Calculated properties

compound & method & length of the Sb-F bond to the dissociating ligand before dissociation [angstrom] & summed Wiberg-Mayer bond order to the departing ligand & relaxed force constant of the bond that breaks [N/m] & sum of Bader atomic charges over the leaving ligand in the reactant [e] & unrelaxed electronic dissociation energy [kJ mol⁻¹] \\
\hline
gas-phase reaction SbFCl2 → SbCl2 + F & PBE0-D3(BJ) & 1.898 & 0.63 & 382 & -0.71 & 445 \\